DFT results

- amorphous SiO₂ slab with 4.1 Si-bound CH₃ groups per nm² of surface, etch step (*O)3Si(CH3) + HCl(g) → (*O)3SiCl + CH4(g) (HCl replacing CH3), reaction site: Si, initial bonds to O: 1.62, 1.64 and 1.67 Å, to C: 1.85 Å, bond broken: 1.85 Å, cell area: 1.45 nm²: r2SCAN+rVV10 (remark: may include the release of crowding strain; one patch of a glass that a learned potential made; one site of one small amorphous model) newly formed Si–Cl bond distance in the product state 2.05 Å
- H-terminated Si(100)-(2×1), one H per surface dimer atom, reaction Si-H* + SiHCl3 → Si-Cl* + SiH2Cl2, 1.18 nm² surface unit cell: r2SCAN+rVV10 newly formed Si-Cl bond length in the product 2.08 Å